Calculated properties

formula  symmetry  case  theory  remark  average rate of phonon scattering by defects at 2 THz from bond-stiffness changes alone [ns⁻¹]  average rate of phonon scattering by defects at 3 THz from bond-stiffness changes alone [ns⁻¹]  average rate of phonon scattering by defects at 4 THz from bond-stiffness changes alone [ns⁻¹]  average rate of phonon scattering by defects at 6 THz from bond-stiffness changes alone [ns⁻¹]  average rate of phonon scattering by defects at 8 THz from bond-stiffness changes alone [ns⁻¹]  average rate of phonon scattering by defects at 12 THz from bond-stiffness changes alone [ns⁻¹]
4H-SiC  P63mc  Li on Si's site, 4H polytype, quasi-cubic (k) Si site, charge -3, no free-carrier scattering, 1e20 defects/cm³  r2SCAN + T-matrix and Boltzmann transport  this method missed its lab check on dopants that give free carriers; the defect's scattering is probably a little low  0.15  0.75  2.8  110  110  120